When interstitial H near the interface of HfO2 on GaN(0001) (1.3 Å into the amorphous HfO2 from interface 1, the Ga face, (0001), of GaN against HfO2, bonded to 1 O at charge +1, bonded to 2 Hf at charge -1, Fermi level at the VBM of GaN, against H2 molecules) is calculated with r²SCAN (remark: one site in one model; includes a wider rearrangement of the stack; not converged with the cell's size; not checked against measurements), the formation energy (charge -1) is 2.70 eV.
When O vacancy close to the GaN(0001)/Al₂SiO₅ interface (5.0 Å into the amorphous Al2SiO5 from interface 1, the Ga face, (0001), of GaN against Al2SiO5, at a site bonded to 2 Al + 1 Si, Fermi level at the VBM of GaN, against O2 molecules) is calculated with r²SCAN (remark: one site in one model; not checked against measurements), the formation energy (charge +1) is 4.34 eV and the formation energy (charge 0) is 5.91 eV.
When Al/Ru-terminated RuAl(110) with adsorbed Ru(CH₃)Cl₃ is calculated with optB88-vdW//rev-vdW-DF2 (remark: the same calculation in rev-vdW-DF2 missed its lab check), the formation energy (against Ru(s), CH4(g), HCl(g) and H2(g)) is -2.59 eV.
We ran r²SCAN on O_i point defect near the interface of a-HfO₂ on a-InGa₃Zn₂O₈ (5.9 Å into the amorphous InGa3Zn2O8 from interface 1, bonded to 1 Ga + 1 O + 1 Zn at charge 0, bonded to 3 Ga at charge -2, Fermi level at the VBM of amorphous InGa3Zn2O8, against O2 molecules) (remark: one site in one model; not checked against measurements) and found that its formation energy (charge 0) is 1.14 eV.
We ran r²SCAN on interstitial Li near the interface of HfO2/SiO2 on Si(001) (model 2) (2.3 Å into the amorphous SiO2 from interface 3, the second interface of SiO2 with HfO2, bonded to 2 O at charge +1, Fermi level at the VBM of Si, against bcc Li) (remark: one site in one model; not checked against measurements) and found that its formation energy (charge +1) is -1.99 eV.
We ran HSE on V_Si near the interface of SiO₂ on the polar faces of 4H-SiC, model 3 (3.2 Å into the 4H-SiC from interface 1, the Si face, (0001), of 4H-SiC against SiO2, at a site bonded to 4 C, Fermi level at the VBM of 4H-SiC, against Si) (remark: one site in one model; not checked against measurements) and found that its formation energy (charge -1) is 9.15 eV, its formation energy (charge -2) is 11.12 eV, its formation energy (charge -3) is 13.92 eV and its formation energy (charge -4) is 17.22 eV.
When CH₂C(O)CCO adsorbed on O-precovered Ir(211) with 3.7 O atoms per nm² (1.09 nm² surface supercell) is calculated with optB88-vdW//rev-vdW-DF2 (remark: the same calculation in rev-vdW-DF2 missed its lab check on clean surfaces), the formation energy (against CH4(g), H2O(g) and H2(g)) is 5.45 eV and the change in adsorption energy from the clean surface (positive if weaker) is 0.98 eV.
We ran HSE06 (relaxed in HSE06) on F_i in a-In-Ga-Zn-O (In:Ga:Zn = 4:2:3) (site where it relaxes to a fluoride ion in the -1 charge state, d(F–Zn) = 2.05 Å, d(F–In) = 2.19, 2.31 Å, EF = EC, μ_F = ½E(F₂)) (remark: a learned potential made the glass; not checked against measurements; one site in one model; includes a lasting rearrangement of the glass) and found that its formation energy (charge -1) is -3.90 eV.
When Si on Al's site near the interface of Al2O3 on Si(001) (3.6 Å into the amorphous Al2O3 from interface 2, the lower (001) face of Si against Al2O3, at a site bonded to 4 O, Fermi level at the VBM of Si, against Si and fcc Al) is calculated with r²SCAN (remark: one site in one model; includes a wider rearrangement of the stack; not checked against measurements), the formation energy (charge +1) is -0.24 eV.
We ran optB88-vdW//rev-vdW-DF2 on the CHCCHCC adsorbate on the CoAl(110) slab with mixed Al–Co termination and a pre-existing I adlayer of 3.3 atoms/nm² (0.91 nm² surface supercell) (remark: the same calculation in rev-vdW-DF2 missed its lab check on clean surfaces) and found that its formation energy (against CH4(g) and H2(g)) is 6.88 eV and its change in adsorption energy from the clean surface (positive if weaker) is 0.79 eV.
When Al(N(CH3)2)Cl adsorbed on Al-terminated D023-ZrAl3(110) is calculated with RPBE//rev-vdW-DF2 (remark: the same calculation in rev-vdW-DF2 missed its lab check), the formation energy (against Al(s), CH4(g), NH3(g), HCl(g) and H2(g)) is -0.06 eV.
When SiF3 adsorbed on Si-terminated IrSi(011) (axes b < a < c) precovered with 15.3 Si per nm² (1.57 nm² cell) is calculated with rev-vdW-DF2 (remark: this method missed its lab check on clean surfaces; the surface itself rearranges; the layer is metastable), the formation energy (against HF(g), SiH4(g) and H2(g)) is -4.83 eV and the change in adsorption energy from the clean surface (positive if weaker) is 0.24 eV.
When SiH₃SiH₂SiH₂ adsorbed on the mixed nickel/silicon-terminated (111) face of NiSi already covered with 2.6 PF₃ species per square nanometer (1.16 nm² surface supercell) is calculated with optB88-vdW//rev-vdW-DF2 (remark: the same calculation in rev-vdW-DF2 missed its lab check on clean surfaces), the formation energy (against SiH4(g) and H2(g)) is -0.90 eV and the change in adsorption energy from the clean surface (positive if weaker) is 0.10 eV.
We ran RPBE//rev-vdW-DF2 on Al(CH₃)₃Cl/Rh(100) (remark: the same calculation in rev-vdW-DF2 missed its lab check) and found that its formation energy (against Al(s), CH4(g), HCl(g) and H2(g)) is 1.06 eV.
We ran optB88-vdW//rev-vdW-DF2 on CH2CH2I adsorbed on Mo(110) precovered with 10.7 CO per nm² (1.12 nm² cell) (remark: the same calculation in rev-vdW-DF2 missed its lab check on clean surfaces) and found that its formation energy (against CH4(g), HI(g) and H2(g)) is 2.35 eV.
We ran r²SCAN+rVV10//rev-vdW-DF2 on SiH₃ on Ni-terminated δ-Ni₂Si(100) (b < a < c setting) with 5.7 Cl nm⁻² preadsorbed (1.05 nm² surface supercell) (remark: the same calculation in rev-vdW-DF2 missed its lab check on clean surfaces) and found that its formation energy (against SiH4(g) and H2(g)) is -1.55 eV and its change in adsorption energy from the clean surface (positive if weaker) is 0.64 eV.
We ran HSE06 (relaxed in HSE06) on one F atom replacing one O atom in amorphous In-Ga oxide (In:Ga atomic ratio 1:5) (relative to half a molecule each of F₂ and O₂, electron chemical potential at the CBM, O site with original nearest neighbours Ga at 1.84, 1.87 Å and In at 2.09 Å) (remark: a learned potential made the glass; not checked against measurements; one site in one model; includes a lasting rearrangement of the glass) and found that its formation energy (charge +1) is -0.79 eV.
We ran optB88-vdW//rev-vdW-DF2 on SiH₃SiH₂SiH₂ adsorbed on the Si-terminated (101̄2) face of TaSi₂ after preadsorption of 3.9 N(CH₃)₂ species per nm² (1.53 nm² surface supercell) (remark: the same calculation in rev-vdW-DF2 missed its lab check on clean surfaces; the surface itself rearranges; the layer rearranges into a higher form than its reference, and a lower one may exist; an adsorbed state may be short-lived) and found that its formation energy (against SiH4(g) and H2(g)) is -0.04 eV and its change in adsorption energy from the clean surface (positive if weaker) is 1.30 eV.
When SiH2I adsorbed on Si-terminated NbSi2(10-12) precovered with 7.8 CH3O per nm² (1.53 nm² cell) is calculated with optB88-vdW//rev-vdW-DF2 (remark: the same calculation in rev-vdW-DF2 missed its lab check on clean surfaces; the surface itself rearranges; the layer rearranges into a higher form than its reference, and a lower one may exist; an adsorbed state may be short-lived), the formation energy (against SiH4(g), HI(g) and H2(g)) is -0.11 eV.
When SiH2SiH2 adsorbed on Si-terminated Mo3Si(110) precovered with 17.7 F per nm² (1.35 nm² cell) is calculated with rev-vdW-DF2 (remark: this method missed its lab check on clean surfaces; the surface itself rearranges; only a state on top of the layer, and a chemisorbed one may have been missed), the formation energy (against SiH4(g) and H2(g)) is 1.76 eV.
We ran RPBE//rev-vdW-DF2 on AlH(CH3) adsorbed on Al/Sc-terminated Al3Sc(111) precovered with 2.5 acac per nm² (2.03 nm² cell, acac: acetylacetonate) (remark: the same calculation in rev-vdW-DF2 missed its lab check on clean surfaces) and found that its formation energy (against Al(s) and CH4(g)) is 0.04 eV.
When an O vacancy in amorphous In-Sb oxide (In:Sb = 5:1) (mean over sites, Fermi level at the conduction band minimum, against ½O2) is calculated with HSE (remark: a learned potential made the glass; not checked against measurements; some of its traps are shallow in r2SCAN, and may ionise in a larger cell; at some sites another trap is over 1 eV lower), the formation energy (charge 0) is 3.05 eV.
We ran RPBE//rev-vdW-DF2 on AlHF adsorbed on the Al-terminated NiAl(100) surface (remark: the same calculation in rev-vdW-DF2 missed its lab check) and found that its formation energy (against Al(s) and HF(g)) is -2.36 eV.
We ran HISS on H_i point defect near the interface of a-Y₂O₃ on a-SiO₂ (d = 2.0 Å from interface 1 into a-SiO₂, bonding: 1 O (q = +1), 1 Si (q = -1), EF = VBM of a-Y₂O₃, reference: molecular H₂) (remark: one site in one model; includes a wider rearrangement of the stack; the H stays a proton, with its electrons on the stack's own atoms; not checked against measurements) and found that its formation energy (charge 0) is 1.91 eV.
When interstitial Si near the interface of Si4O5N2 on Si(001) (1.6 Å into the Si from interface 1, bonded to 5 Si at charge +2, bonded to 4 Si at charge -1, Fermi level at the VBM of Si, against Si) is calculated with r²SCAN (remark: one site in one model; the defect moves or rebonds away from this site; not checked against measurements), the formation energy (charge +1) is 3.01 eV, the formation energy (charge 0) is 3.13 eV and the formation energy (charge -1) is 4.27 eV.
When Si/Ti-terminated Ti₅Si₃(0001) with adsorbed SiCl₃ is calculated with RPBE//rev-vdW-DF2 (remark: the same calculation in rev-vdW-DF2 missed its lab check; the program warned about an electronic state), the formation energy (against HCl(g), SiH4(g) and H2(g)) is -3.64 eV.
When nitrogen vacancy near the Si₃N₄/Si(111) interface (2.4 Å into the amorphous Si₃N₄ from interface 1, site bonded to 3 Si, EF at the VBM of Si, vs. N₂ molecules) is calculated with HSE (remark: one site in one model; the defect moves or rebonds away from this site; not checked against measurements), the formation energy (charge -1) is 4.06 eV.
When CH3CHCHC adsorbed on Al/Cu-terminated η2-CuAl(001) (axes b < c < a) is calculated with RPBE//rev-vdW-DF2 (remark: the same calculation in rev-vdW-DF2 missed its lab check), the formation energy (against CH4(g) and H2(g)) is 5.46 eV.
We ran r²SCAN on Cl_i point defect near the interface of a-HfO₂ on a-InGaZn₄O₇ (3.2 Å into the amorphous InGaZn4O7 from interface 2, bonded to 3 Hf + 1 In + 1 Zn at charge +3, bonded to 2 Zn at charge -1, Fermi level at the VBM of amorphous InGaZn4O7, against Cl2 molecules) (remark: one site in one model; includes a wider rearrangement of the stack; not converged with the cell's size; its depth differs with its charge; not checked against measurements) and found that its formation energy (charge +2) is 0.92 eV.
When Zn_Hf near the a-HfO₂/a-In₃GaZn₂O₈ interface (interface 2, 1.7 Å into amorphous HfO₂, O coordination 6, Fermi energy at the top of the a-In₃GaZn₂O₈ valence band, referenced to hcp Zn and hcp Hf) is calculated with HSE (remark: one site in one model; a hybrid's energy for a metal is a doubtful reference; not checked against measurements), the formation energy (charge +1) is 8.09 eV, the formation energy (charge 0) is 8.95 eV and the formation energy (charge -1) is 10.95 eV.
We ran HISS on Hf_In near the a-HfO₂/a-In₂O₃ interface (4.1 Å into the amorphous In2O3 from interface 1, at a site bonded to 6 O, Fermi level at the VBM of amorphous In2O3, against hcp Hf and tetragonal In) (remark: one site in one model; a hybrid's energy for a metal is a doubtful reference; not checked against measurements) and found that its formation energy (charge +1) is -8.92 eV.
We ran HISS on F_O in amorphous In-Ga-Zn-O (In:Ga:Zn = 2:1:1) (host O site (original neighbors: Ga 1.84 Å, Zn 1.86 Å, In 2.14 Å), Fermi level: CBM, references: 1/2 F₂, 1/2 O₂) (remark: a learned potential made the glass; not checked against measurements; one site in one model; includes a lasting rearrangement of the glass) and found that its formation energy (charge +1) is -0.95 eV.